formula; space group; system; theory; frequency below which heat is carried (50%) [cm-1]; frequency below which heat is carried (90%) [cm-1]
V8C7; P4332, #212; at 300 K; DFT (r2SCAN); 122; 192
LaGeSbO6; P312, #149; at 600 K; DFT (r2SCAN); 74; 290